{"compound": "gamma-indium monoselenide", "system": "two-dimensional (2D) nanosheet, 2 monolayers", "method": "PBEsol+D3", "theoretical lowest direct bandgap [eV]": 1.113, "lab value": "bulk InSe (rhombohedral, R3m): smallest direct gap = 1.35 eV"}